gaseous MoH2Cl4, name: tetrachlorodihydridomolybdenum by binary-encounter-Bethe (BEB) theory on G0W0 levels//ωB97X-D3(BJ) (remark: not checked against measurements) -> total electron-impact ionization cross section at 12 eV 0.379 Å², total electron-impact ionization cross section at 15 eV 2.82 Å², total electron-impact ionization cross section at 20 eV 7.87 Å², total electron-impact ionization cross section at 30 eV 14.2 Å², total electron-impact ionization cross section at 50 eV 18.9 Å², total electron-impact ionization cross section at 70 eV 19.7 Å²
gaseous TiCl3(OEt), name: trichloro(ethoxo)titanium by binary-encounter-Bethe (BEB) theory on G0W0 levels//ωB97X-D3(BJ) (remark: not checked against measurements) -> total electron-impact ionization cross section at 12 eV 0.176 Å², total electron-impact ionization cross section at 15 eV 2.55 Å², total electron-impact ionization cross section at 20 eV 7.40 Å², total electron-impact ionization cross section at 30 eV 14.1 Å², total electron-impact ionization cross section at 50 eV 19.6 Å², total electron-impact ionization cross section at 70 eV 20.8 Å²
gaseous GaBr3(OMe2), name: tribromo(dimethyl ether)gallium by binary-encounter-Bethe (BEB) theory on G0W0 levels//ωB97X-D3(BJ) (remark: not checked against measurements) -> total electron-impact ionization cross section at 12 eV 1.26 Å², total electron-impact ionization cross section at 15 eV 4.58 Å², total electron-impact ionization cross section at 20 eV 9.91 Å², total electron-impact ionization cross section at 30 eV 16.9 Å², total electron-impact ionization cross section at 50 eV 22.2 Å², total electron-impact ionization cross section at 70 eV 23.0 Å²
gaseous IrFCl3, name: trichlorofluoroiridium by binary-encounter-Bethe (BEB) theory on G0W0 levels//ωB97X-D3(BJ) (remark: not checked against measurements) -> total electron-impact ionization cross section at 12 eV 0.142 Å², total electron-impact ionization cross section at 15 eV 1.83 Å², total electron-impact ionization cross section at 20 eV 5.57 Å², total electron-impact ionization cross section at 30 eV 10.8 Å², total electron-impact ionization cross section at 50 eV 15.2 Å², total electron-impact ionization cross section at 70 eV 16.3 Å²
gaseous CH3Cl, name: chloromethane by binary-encounter-Bethe (BEB) theory on G0W0 levels//ωB97X-D3(BJ) (remark: not checked against measurements) -> total electron-impact ionization cross section at 12 eV 0.122 Å², total electron-impact ionization cross section at 15 eV 0.806 Å², total electron-impact ionization cross section at 20 eV 2.35 Å², total electron-impact ionization cross section at 30 eV 4.57 Å², total electron-impact ionization cross section at 50 eV 6.34 Å², total electron-impact ionization cross section at 70 eV 6.65 Å²
gaseous BH2(iPr), name: isopropylborane by binary-encounter-Bethe (BEB) theory on G0W0 levels//ωB97X-D3(BJ) (remark: not checked against measurements) -> total electron-impact ionization cross section at 12 eV 0.110 Å², total electron-impact ionization cross section at 15 eV 1.21 Å², total electron-impact ionization cross section at 20 eV 3.99 Å², total electron-impact ionization cross section at 30 eV 8.03 Å², total electron-impact ionization cross section at 50 eV 11.1 Å², total electron-impact ionization cross section at 70 eV 11.7 Å²
gaseous CH2FCl, name: chlorofluoromethane by binary-encounter-Bethe (BEB) theory on G0W0 levels//ωB97X-D3(BJ) (remark: not checked against measurements) -> total electron-impact ionization cross section at 12 eV 0.00981 Å², total electron-impact ionization cross section at 15 eV 0.588 Å², total electron-impact ionization cross section at 20 eV 1.89 Å², total electron-impact ionization cross section at 30 eV 4.12 Å², total electron-impact ionization cross section at 50 eV 6.22 Å², total electron-impact ionization cross section at 70 eV 6.83 Å²
gaseous Si(OMe)3(OAc), name: (acetato)trimethoxysilane by binary-encounter-Bethe (BEB) theory on Hartree-Fock orbitals with an ωB97M-V threshold (remark: not checked against measurements) -> total electron-impact ionization cross section at 12 eV 0.274 Å², total electron-impact ionization cross section at 15 eV 1.43 Å²